Computed values

[RPBE] Mg at the Σ7 (21-30)[0001] symmetric tilt grain boundary in hcp Ru, 1.64 solute atoms per nm² (remark: the same calculation in r2SCAN missed its lab check): segregation energy at the most stable site, relative to the most stable site in bulk Ru (negative = bound) = -1.58 eV